{"formula": "Y6C2SeS3", "sg": "C2/m", "xc": "DFT-r2SCAN", "maximum ρλ over the transport axes [×10⁻¹⁶ Ω m²]": 34.6}
{"formula": "CaIr6Al12", "sg": "R-3m, rhombohedral", "xc": "DFT-r2SCAN", "maximum ρλ over the transport axes [×10⁻¹⁶ Ω m²]": 22.9}
{"formula": "V5Co8", "sg": "R-3m", "xc": "DFT-r2SCAN", "maximum ρλ over the transport axes [×10⁻¹⁶ Ω m²]": 43.1, "transport spin polarization [%]": 31}
{"formula": "Ca2Co2As2N", "sg": "C2/m, monoclinic", "xc": "DFT-r2SCAN", "maximum ρλ over the transport axes [×10⁻¹⁶ Ω m²]": 51.6}
{"formula": "GdPd2Ge", "sg": "Pnma", "xc": "DFT-r2SCAN", "maximum ρλ over the transport axes [×10⁻¹⁶ Ω m²]": 48.9, "transport spin polarization [%]": 4}
{"formula": "La6Pt2AsSe3", "sg": "C2/m, monoclinic", "xc": "r2SCAN+rVV10", "maximum ρλ over the transport axes [×10⁻¹⁶ Ω m²]": 65.6}
{"formula": "CrRhIr", "sg": "I4mm, tetragonal", "xc": "DFT-r2SCAN", "maximum ρλ over the transport axes [×10⁻¹⁶ Ω m²]": 16.3}
{"formula": "Ba4Cu3In", "sg": "Pmm2, orthorhombic", "xc": "DFT-r2SCAN", "maximum ρλ over the transport axes [×10⁻¹⁶ Ω m²]": 45.1}
{"formula": "BaZn4Ge3", "sg": "P4/mmm, tetragonal", "xc": "DFT-r2SCAN", "maximum ρλ over the transport axes [×10⁻¹⁶ Ω m²]": 31.2}
{"formula": "Ca2NiN2", "sg": "C2/m", "xc": "DFT-r2SCAN", "maximum ρλ over the transport axes [×10⁻¹⁶ Ω m²]": 796}
{"formula": "Ta5Nb4Pd", "sg": "P4/mmm, tetragonal", "xc": "DFT-r2SCAN", "maximum ρλ over the transport axes [×10⁻¹⁶ Ω m²]": 13.1}
{"formula": "Sc3MgO", "sg": "Pmmm, orthorhombic", "xc": "DFT-r2SCAN", "maximum ρλ over the transport axes [×10⁻¹⁶ Ω m²]": 26.8}
{"formula": "Ti4CSb2N", "sg": "P-3m1, trigonal", "xc": "DFT-r2SCAN", "maximum ρλ over the transport axes [×10⁻¹⁶ Ω m²]": 23.5}
{"formula": "Ba2Sc2Bi2S", "sg": "I4/mmm, tetragonal", "xc": "r2SCAN+rVV10", "maximum ρλ over the transport axes [×10⁻¹⁶ Ω m²]": 49.3, "transport spin polarization [%]": 13}
{"formula": "BaAgCd2", "sg": "Cmcm", "xc": "DFT-r2SCAN", "maximum ρλ over the transport axes [×10⁻¹⁶ Ω m²]": 42.2}
{"formula": "MgAg2", "sg": "Cmcm, orthorhombic", "xc": "DFT-r2SCAN", "maximum ρλ over the transport axes [×10⁻¹⁶ Ω m²]": 11.2}
{"formula": "La8As3TeSe4", "sg": "R-3m, rhombohedral", "xc": "r2SCAN+rVV10", "maximum ρλ over the transport axes [×10⁻¹⁶ Ω m²]": 25.8}
{"formula": "TaAlB4", "sg": "P6/mmm, hexagonal", "xc": "DFT-r2SCAN", "maximum ρλ over the transport axes [×10⁻¹⁶ Ω m²]": 22.6}
{"formula": "Zr3Bi2Te", "sg": "Cmcm", "xc": "DFT-r2SCAN", "maximum ρλ over the transport axes [×10⁻¹⁶ Ω m²]": 101}
{"formula": "Y3Mg3PdAg2", "sg": "P-62m", "xc": "DFT-r2SCAN", "maximum ρλ over the transport axes [×10⁻¹⁶ Ω m²]": 23.4}
{"formula": "Rh2IrZn", "sg": "Cm, monoclinic", "xc": "DFT-r2SCAN", "maximum ρλ over the transport axes [×10⁻¹⁶ Ω m²]": 15.6}
{"formula": "La2Pt4CuSi3", "sg": "P-4m2", "xc": "DFT-r2SCAN", "maximum ρλ over the transport axes [×10⁻¹⁶ Ω m²]": 53.1}
{"formula": "ScCoSi2", "sg": "Immm", "xc": "DFT-r2SCAN", "maximum ρλ over the transport axes [×10⁻¹⁶ Ω m²]": 49.0}
{"formula": "Y3Pd2Au", "sg": "P4/mmm", "xc": "DFT-r2SCAN", "maximum ρλ over the transport axes [×10⁻¹⁶ Ω m²]": 13.3}
{"formula": "Ag5Ga3", "sg": "Immm, orthorhombic", "xc": "DFT-r2SCAN", "maximum ρλ over the transport axes [×10⁻¹⁶ Ω m²]": 17.5}
{"formula": "Ba2Ir3AuSn4", "sg": "P-4m2", "xc": "DFT-r2SCAN", "maximum ρλ over the transport axes [×10⁻¹⁶ Ω m²]": 58.0}
{"formula": "Sr3Pd4Sn7", "sg": "C2/m, monoclinic", "xc": "DFT-r2SCAN", "maximum ρλ over the transport axes [×10⁻¹⁶ Ω m²]": 27.6}
{"formula": "YSc2Sb", "sg": "Cmcm", "xc": "r2SCAN+rVV10", "maximum ρλ over the transport axes [×10⁻¹⁶ Ω m²]": 92.0}
{"formula": "Ca2AuSn2", "sg": "C2/m, monoclinic", "xc": "DFT-r2SCAN", "maximum ρλ over the transport axes [×10⁻¹⁶ Ω m²]": 46.8}
{"formula": "Sc5Pd4Al", "sg": "P4/mmm, tetragonal", "xc": "DFT-r2SCAN", "maximum ρλ over the transport axes [×10⁻¹⁶ Ω m²]": 16.0}
{"formula": "Mg4PdGa", "sg": "I422", "xc": "DFT-r2SCAN", "maximum ρλ over the transport axes [×10⁻¹⁶ Ω m²]": 14.9}
{"formula": "Sc3Fe2Ge3", "sg": "Cmcm", "xc": "DFT-r2SCAN", "maximum ρλ over the transport axes [×10⁻¹⁶ Ω m²]": 141}